Simulation summary

r2SCAN+rVV10 predicts that the reaction Si-O + H2O → Si-OH + H-O of one molecule with one Si-O bond in CH₂-bridged OSG (SiCOH) with CH₂ at 25% of the bridging sites (modeled as Si₃₂C₁₆O₄₈H₃₂) (scission of one 1.62 Å bond chosen for its low-energy product, with 4 O around the attacked silicon and 2 Si subtending 162° at the leaving oxygen) (remark: the glass is a bond-switching model) has a ΔZPE of the pre-reaction complex (vs. free molecule + bare glass) of 0.09 eV, a ZPE correction to the TS energy (relative to the gas-phase molecule and the empty glass) of 0.00 eV and a zero-point energy correction to the reaction energy (relative to the free gas and the empty glass) of 0.11 eV.

r2SCAN+rVV10 gives the reaction Si-H + H2 → Si-H + H2 of one molecule with one Si-H bond in hydrogenated amorphous silicon carbonitride (SiCN:H) with 39% H (modelled as Si36N22C28H54) (at one 1.49 Å bond picked for a low transition state, with the attacked Si bonded to 1 H, 2 N and 1 C, and the leaving H to 1 Si) (remark: the glass is a bond-switching model) a ΔZPE of the pre-reaction complex (vs. free molecule + bare glass) of 0.03 eV.

r2SCAN+rVV10 predicts that the reaction Si-O + HF → Si-F + H-O of one molecule with one Si-O bond in phosphosilicate glass (PSG) with P:Si = 1:8 (Si₃₂P₄O₇₄ model) (scission of one 1.63 Å bond chosen for its low-energy product, with 4 O around the attacked silicon and 2 Si subtending 156° at the leaving oxygen) (remark: the glass is a bond-switching model) has a ΔZPE of the pre-reaction complex (vs. free molecule + bare glass) of 0.09 eV, a ZPE correction to the TS energy (relative to the gas-phase molecule and the empty glass) of 0.01 eV and a zero-point energy correction to the reaction energy (relative to the free gas and the empty glass) of 0.11 eV.

r2SCAN+rVV10 predicts that the reaction Si-O + HF → Si-F + H-O of one molecule with one Si-O bond in densified SiO₂ glass (scission of one 1.64 Å bond chosen for its low-energy product, with 4 O around the attacked silicon and 2 Si subtending 123° at the leaving oxygen) (remark: the glass is a bond-switching model) has a ΔZPE of the pre-reaction complex (vs. free molecule + bare glass) of 0.09 eV and a zero-point energy correction to the reaction energy (relative to the free gas and the empty glass) of 0.11 eV.

r2SCAN+rVV10 gives the reaction B-O + H2O → B-OH + H-O of one molecule with one B-O bond in borosilicate glass with a 4:15 molar ratio of boron to silicon (model composition Si₃₀B₈O₇₂) (scission of one 1.37 Å bond chosen for its low-energy product, with 3 O around the attacked boron and 2 B subtending 130° at the leaving oxygen) (remark: the glass is a bond-switching model) a ΔZPE of the pre-reaction complex (vs. free molecule + bare glass) of 0.12 eV, a ZPE correction to the TS energy (relative to the gas-phase molecule and the empty glass) of -0.01 eV and a zero-point energy correction to the reaction energy (relative to the free gas and the empty glass) of 0.13 eV.

r2SCAN+rVV10 gives the reaction Si-O + H2O → Si-OH + H-O of one molecule with one Si-O bond in a-ZrSiO₄ (scission of one typical 1.64 Å bond, first shell of attacked Si: 4 O, of departing O: 1 Si + 2 Zr, O-centered angles involving this bond 113° and 132°) (remark: a learned potential made the glass; other bonds change too) a ΔZPE of the pre-reaction complex (vs. free molecule + bare glass) of 0.11 eV and a zero-point energy correction to the reaction energy (relative to the free gas and the empty glass) of 0.11 eV.

r2SCAN+rVV10 predicts that the reaction Si-N + HF → Si-F + H-N of one molecule with one Si-N bond in a-Si₄O₅N₂ (site selected for a low-energy activated complex, Si–N distance 1.62 Å, first shell of 3 N and 1 O for the attacked Si and 2 Si for the leaving N, Si–N–Si = 142°) (remark: a learned potential made the glass) has a ΔZPE of the pre-reaction complex (vs. free molecule + bare glass) of 0.07 eV.

r2SCAN+rVV10 predicts that the reaction Si-CH3 + NH3 → Si-NH2 + CH4 of one molecule with one Si-CH3 bond in methyl-terminated OSG (SiCOH) with Me/Si ≈ 0.33 (Si₃₀C₁₀O₅₅H₃₀ cell) (single typical site: bond length 1.83 Å, Si under attack with 3 O and 1 C neighbors, departing C with 3 H and 1 Si neighbors and angles to the bond of 110°, 111° and 111°) (remark: the glass is a bond-switching model) has a ΔZPE of the pre-reaction complex (vs. free molecule + bare glass) of 0.04 eV, a ZPE correction to the TS energy (relative to the gas-phase molecule and the empty glass) of -0.05 eV and a zero-point contribution to the reaction energy (referenced to the isolated molecule and the empty glass, by-product in the gas phase) of -0.02 eV.

r2SCAN+rVV10 predicts that the reaction Si-O + H2 → Si-H + H-O of one molecule with one Si-O bond in borophosphosilicate glass with three B and two P to 14 Si (modelled as Si28B6P4O75) (at one 1.61 Å bond picked for a low transition state, with the attacked Si bonded to 4 O, and the leaving O to 2 Si at an angle of 149° to the bond) (remark: the glass is a bond-switching model) has a ΔZPE of the pre-reaction complex (vs. free molecule + bare glass) of 0.12 eV and a zero-point energy correction to the reaction energy (relative to the free gas and the empty glass) of 0.26 eV.

r2SCAN+rVV10 predicts that the reaction Si-O + CH3OH → Si-OCH3 + H-O of one molecule with one Si-O bond in methylated silica glass (SiCOH) with three Si atoms for every two methyl groups (simulation cell Si₂₇C₁₈O₄₅H₅₄) (at a typical Si–O–Si linkage of 150°, breaking bond 1.62 Å, target Si bonded to 3 O and 1 C, leaving O to 2 Si) (remark: the glass is a bond-switching model) has a ΔZPE of the pre-reaction complex (vs. free molecule + bare glass) of 0.05 eV, a ZPE correction to the TS energy (relative to the gas-phase molecule and the empty glass) of -0.03 eV and a zero-point energy correction to the reaction energy (relative to the free gas and the empty glass) of 0.06 eV.

r2SCAN+rVV10 predicts that the reaction Si-CH3 + HF → Si-F + CH4 of one molecule with one Si-CH3 bond in hydrogenated amorphous silicon carbide (SiC:H) with 42% H (modelled as Si40C44H60) (at one 1.88 Å bond picked as typical, with the attacked Si bonded to 4 C, and the leaving C to 3 H and 1 Si at angles of 106°, 108° and 120° to the bond) (remark: the glass is a bond-switching model) has a ΔZPE of the pre-reaction complex (vs. free molecule + bare glass) of 0.06 eV, a ZPE correction to the TS energy (relative to the gas-phase molecule and the empty glass) of -0.04 eV and a zero-point contribution to the reaction energy (referenced to the isolated molecule and the empty glass, by-product in the gas phase) of 0.03 eV.

r2SCAN+rVV10 predicts that the reaction Si-O + NH3 → Si-NH2 + H-O of one molecule with one Si-O bond in a-SiOₓ (x = 1.75, Si₄₀O₇₀ model) (one representative reaction site, 1.63 Å bond, target Si linked to 3 O and 1 Si, leaving-group O linked to 2 Si at 147° to that bond) (remark: the glass is a bond-switching model; other bonds change too) has a ΔZPE of the pre-reaction complex (vs. free molecule + bare glass) of 0.17 eV.

r2SCAN+rVV10 predicts that the reaction Si-H + H2O → Si-OH + H2 of one molecule with one Si-H bond in amorphous hydrogenated silicon with 10 at.% hydrogen content (simulated as H₁₂Si₁₀₈) (at one 1.5 Å bond picked for a low transition state, with the attacked Si bonded to H at 1.50, Si at 2.32, Si at 2.37 and Si at 2.38 Å, and the leaving H to 1 Si) (remark: a learned potential made the glass; other bonds change too; some cells of the glass have a lower form) has a ΔZPE of the pre-reaction complex (vs. free molecule + bare glass) of 0.08 eV and a ZPE correction to the TS energy (relative to the gas-phase molecule and the empty glass) of -0.01 eV.

r2SCAN+rVV10 predicts that the reaction Ti-O + H2O → Ti-OH + H-O of one molecule with one Ti-O bond in amorphous SrTiO3 (at one 1.83 Å bond picked as typical, with the attacked Ti bonded to 5 O, and the leaving O to 2 Ti and 2 Sr at angles of 90°, 94° and 129° to the bond) (remark: a learned potential made the glass; other bonds change too) has a ΔZPE of the pre-reaction complex (vs. free molecule + bare glass) of 0.11 eV.

r2SCAN+rVV10 gives the reaction Mg-O + H2O → Mg-OH + H-O of one molecule with one Mg-O bond in a-CaMgSi₂O₆ (at one 2.02 Å bond picked for a low transition state and for a low product, with the attacked Mg bonded to 5 O, and the leaving O to 1 Si, 1 Mg and 1 Ca at angles of 88° and 118° to the bond) (remark: a learned potential made the glass; other bonds change too; includes a lasting rearrangement of the glass) a ΔZPE of the pre-reaction complex (vs. free molecule + bare glass) of 0.08 eV.

r2SCAN+rVV10 gives the reaction Si-C + H2O → Si-OH + H-C of one molecule with one Si-C bond in H-free amorphous silicon oxycarbide with 9 at.% C (Si₄₂C₁₀O₆₄ model) (one typical bond, r(Si–C) = 1.87 Å, CN(attacked Si) = 2 O + 2 C, CN(leaving C) = 4 Si, θ at C = 101°, 105°, 127° relative to the bond) (remark: the glass is a bond-switching model) a ΔZPE of the pre-reaction complex (vs. free molecule + bare glass) of 0.12 eV, a ZPE correction to the TS energy (relative to the gas-phase molecule and the empty glass) of 0.00 eV and a zero-point energy correction to the reaction energy (relative to the free gas and the empty glass) of 0.15 eV.